{"compound": "CaAlSiH", "space_group": "P3m1, no. 156", "method": "r2SCAN", "remark": "signs depend on the cell's orientation", "electrons' part of the Pockels coefficient (r33) [pm/V]": -9.60, "electrons' part of the Pockels coefficient (r51) [pm/V]": -1.41, "electrons' part of the Pockels coefficient (r22) [pm/V]": -0.40, "electrons' part of the Pockels coefficient (r13) [pm/V]": -1.19}
{"compound": "MgCdS2", "space_group": "R3m", "method": "r2SCAN", "remark": "signs depend on the cell's orientation", "electrons' part of the Pockels coefficient (r22) [pm/V]": -1.13, "electrons' part of the Pockels coefficient (r33) [pm/V]": 1.38, "electrons' part of the Pockels coefficient (r13) [pm/V]": -0.62, "electrons' part of the Pockels coefficient (r51) [pm/V]": -0.62}
{"compound": "SrHfSi3O9", "space_group": "P-6c2", "method": "r2SCAN", "remark": "signs depend on the cell's orientation", "electrons' part of the Pockels coefficient (r22) [pm/V]": -0.15}
{"compound": "wurtzite-stannite Ag2ZnGeS4", "method": "r2SCAN", "remark": "signs depend on the cell's orientation", "electrons' part of the Pockels coefficient (r33) [pm/V]": -2.66, "electrons' part of the Pockels coefficient (r23) [pm/V]": 1.11, "electrons' part of the Pockels coefficient (r42) [pm/V]": 1.08, "electrons' part of the Pockels coefficient (r51) [pm/V]": 0.07, "electrons' part of the Pockels coefficient (r13) [pm/V]": 0.08}
{"compound": "ordered Ga0.5Al0.5Sb", "space_group": "I-42d, no. 122", "method": "r²SCAN and r²SCAN+rVV10", "remark": "signs depend on the cell's orientation", "electrons' part of the Pockels coefficient (r63) [pm/V]": -3.68, "electrons' part of the Pockels coefficient (r41) [pm/V]": -3.71}
{"compound": "Ba2SnOF6", "space_group": "Cc", "method": "r2SCAN", "remark": "signs depend on the cell's orientation", "electrons' part of the Pockels coefficient (r31) [pm/V]": 0.13, "electrons' part of the Pockels coefficient (r62) [pm/V]": -0.24, "electrons' part of the Pockels coefficient (r21) [pm/V]": -0.24, "electrons' part of the Pockels coefficient (r23) [pm/V]": 0.12, "electrons' part of the Pockels coefficient (r33) [pm/V]": 0.03, "electrons' part of the Pockels coefficient (r51) [pm/V]": -0.06}
{"compound": "ordered W0.5Mo0.5S2", "space_group": "Amm2, no. 38", "method": "r²SCAN and r²SCAN+rVV10", "remark": "signs depend on the cell's orientation", "electrons' part of the Pockels coefficient (r13) [pm/V]": -0.30, "electrons' part of the Pockels coefficient (r51) [pm/V]": -0.31, "electrons' part of the Pockels coefficient (r33) [pm/V]": 0.20, "electrons' part of the Pockels coefficient (r23) [pm/V]": 0.26, "electrons' part of the Pockels coefficient (r42) [pm/V]": 0.10}
{"compound": "titanium orthosilicate", "space_group": "F-43m, no. 216", "method": "r2SCAN", "remark": "signs depend on the cell's orientation", "electrons' part of the Pockels coefficient (r41) [pm/V]": -3.12}